Simulation summary

| formula | symmetry | theory | result |
|---|---|---|---|
| RbTlPaBr6 | P-31c | r2SCAN+rVV10 | number of electrons in occupied 5f states per Pa atom 1.8; band center ε_5f − E_VBM of occupied Pa states -1.27 eV; number of electrons in occupied 4p states per Br atom 5.3; band center ε_4p − E_VBM of occupied Br states -3.34 eV |
| Ga₃LaY | No. 63 | r2SCAN | number of electrons in occupied 5d states per La atom 2.0; DOS-weighted average of E − EF over occupied La 5d states -1.74 eV; number of electrons in occupied 4f states per La atom 0.1; DOS-weighted average of E − EF over occupied La 4f states -1.35 eV; number of electrons in occupied 4d states per Y atom 1.8; DOS-weighted average of E − EF over occupied Y 4d states -1.57 eV |